Computed values

SevenNet-l3i5 (machine-learned potential) predicts that ordered CaAuP$_{0.5}$Sb$_{0.5}$ (P3m1, no. 156) (at 2 GPa) (remark: without LO-TO splitting) has a highest Γ-point phonon frequency of 192 cm-1. DFT-PBEsol gives B$_{7}$AlN$_{8}$ (P3m1, no. 156) (remark: without LO-TO splitting) a highest Γ-point phonon frequency of 1255 cm-1.